With HSE06+D3, we obtain for half-Heusler LiBeSb a ΔEf of -0.39 eV/atom.
Calculations on Cd8Zn23FeTe32 (space group P-42m, no. 111) with r2SCAN+rVV10 yield a ΔEf of -0.50 eV/atom.
With GGA-PBEsol, we obtain for Zr5RuSb2 (space group I4/mcm, no. 140) a ΔEf of -0.63 eV/atom.
With r²SCAN, we obtain for BaMn3O6 (space group Pnma, no. 62) a ΔEf of -2.33 eV/atom.
With r²SCAN, we obtain for YCu2Ge2 (space group I4/mmm, no. 139) a ΔEf of -0.55 eV/atom.
With r²SCAN, we obtain for MoAg40Au15 (space group P1, no. 1) a ΔEf of -0.01 eV/atom.
With r²SCAN, we obtain for Zr36Be (space group C2, no. 5) (spin-paired calculation) a ΔEf of 0.05 eV/atom.
Calculations on La2Hg3O6 (space group R-3c, no. 167) with r²SCAN yield a ΔEf of -1.89 eV/atom.
Calculations on ZnRu2O6 (space group P42/mnm) with r²SCAN yield a ΔEf of -1.19 eV/atom.
Calculations on LaPd2Si2 (space group I4/mmm, no. 139) with r²SCAN yield a ΔEf of -0.96 eV/atom.
With r²SCAN, we obtain for Zr3BeO (space group Cmcm, no. 63) a ΔEf of -1.27 eV/atom.
With r2SCAN+rVV10, we obtain for KCuPtSe5 (space group P21/m) a ΔEf of -0.47 eV/atom.
With r²SCAN, we obtain for Fe2Co3Al (space group Cmmm, no. 65) a ΔEf of -0.32 eV/atom.
Calculations on Ta54F (space group P4/mmm) (no spin) with r²SCAN yield a ΔEf of -0.03 eV/atom.
With r²SCAN, we obtain for HgAs2O6 (space group P-31m) a ΔEf of -1.13 eV/atom.
Calculations on Ti3V2Ge3 (space group P63/mcm, no. 193) with r2SCAN+rVV10 yield a ΔEf of -0.70 eV/atom.